Simulation summary

With GGA-PBEsol, we obtain for cubic HfRuCoZn in #216 an elastic stiffness constant C44 of 86.11 GPa, a direction-averaged ωp of 4.270 eV, a product of resistivity and electron mean free path, averaged over directions of 9.266 10⁻¹⁶ Ω m², a ν (Hill average) of 0.338, a longitudinal wave speed cL in a polycrystal of 4.896 km/s and an aggregate shear-wave velocity VS of 2.420 km/s.